First-principles data

[DFT (r2SCAN)] Ba4ZrTi3O12 in I4mm: strain ε of the best symmetry-retaining coincidence lattice with Ge(001) = 0.6 %, minimum matching area on Ge(001) within 2% lattice mismatch = 64 Å², epitaxial strain on Ge(001) (best simple symmetry-preserving lattice match) = 0.6 %, lattice mismatch strain with Ge(001) at the best simple match = 0.6 %
[DFT (r2SCAN)] Ag2InGaS4 in I-4: strain ε of the best symmetry-retaining coincidence lattice with Ge(001) = 2.6 %, epitaxial strain on Ge(001) (best simple symmetry-preserving lattice match) = 2.58 %, lattice mismatch strain with Ge(001) at the best simple match = 2.6 %